Simulation summary

We ran rev-vdW-DF2 on gaseous SnC2H6S, the monomer of Sn3(Me)6S3 (from the crystal with space group P43212, 4 formula units per primitive cell) and found that its harmonic frequency of the softest vibrational mode is 41 cm^-1.